Simulation summary

| crystal | space group | case | theory | remark | result |
|---|---|---|---|---|---|
| FeRhCo₂ | I4̄m2, #119 | Mn atom occupying a Rh lattice site (Mn_Rh), sublattice concentration 1/8 | r2SCAN | - | lattice constant a 3.650 Å; lattice constant c 7.275 Å; mean distance from the doped site to its 12 nearest neighbours 2.593 Å; change in volume per atom -0.218 % |
| SrLaO4 | Cm | - | HSE06 | - | density of states within about 0.2 eV of the Fermi level 0.750 states/eV per atom |
| Hf₄InGaN₂ | P6̄m2, #187 | - | optB88-vdW | - | density of states within about 0.2 eV of the Fermi level 0.302 states/eV per atom |
| Al₂B₄SbPAs₄ | Cm, #8 | - | PBEsol | doubtful: the gap is so narrow that the bands may be crossed or inverted | computed band gap 0.03 eV |